the Σ7 (321)[-111] symmetric tilt grain boundary in bcc W (pulled along its normal at 0 K with the lateral lattice held, 60-site bicrystal 5.5 Å across at its narrowest with boundaries 13 Å apart, 520 eV cutoff, strain counted from the clean bicrystal's length) was studied in r²SCAN, where its distance between the W-W neighbours that the load stretches most (at the highest stress) equals 3.27 Å, its radius of the largest void, to the nearest nucleus (at the highest stress) equals 2.4 Å and its largest lateral slip between neighbouring atoms (at the highest stress) equals 0.2 Å.